DFT results

formula  symmetry  theory  pass-axis transmittance of the wire grid at 365 nm [%]
Ca3Mg2Al4Si4P2  C2/m, no. 12  Meep, on r²SCAN with the gap of HSE06  58